DFT results

We ran HSE on Ba2TiSnO6 [Fm-3m, #225] (at 3 GPa) and found that its calculated minimum vertical band gap is 4.788 eV.
When ZnSnSb2 [I-42d] (-1% uniaxial strain along [110]) is calculated with HISS, the calculated minimum vertical band gap is 0.866 eV. Experiment gives unstrained ZnSnSb2 (chalcopyrite, I-42d) a band gap of 0.4 eV (298 K).
We ran GLLB-SC on GaAl5Sb6 [C222] and found that its calculated minimum vertical band gap is 1.632 eV.
When aluminium nitride (+2.25% shear strain between [0001] and [11-20]) is calculated with B3LYP, the calculated minimum vertical band gap is 6.194 eV. Measurements on unstrained AlN (2H, P63mc) find a band gap of 6.2 eV (direct).